Simulation summary

1. MgMn3TiO8 (C2/m, monoclinic): r2SCAN+U nearest-neighbour Mn–O distance 1.90 Å, nearest-neighbour Ti–O distance 1.95 Å, nearest-neighbour Mg–O distance 2.06 Å
2. NbV2P (Cmcm, orthorhombic): DFT (r2SCAN) nearest-neighbour V–P distance 2.36 Å, nearest-neighbour Nb–P distance 2.58 Å
3. PbFe3(CO3)4 (C2, monoclinic): r2SCAN+U nearest-neighbour C–O distance 1.28 Å, nearest-neighbour Fe–O distance 2.04 Å, nearest-neighbour Pb–O distance 2.50 Å
4. C15H16N2OS (P21, monoclinic): r2SCAN+rVV10 nearest-neighbour C–H distance 1.08 Å, nearest-neighbour C–O distance 1.20 Å, nearest-neighbour C–N distance 1.27 Å, shortest C–C bond length 1.35 Å, nearest-neighbour C–S distance 1.80 Å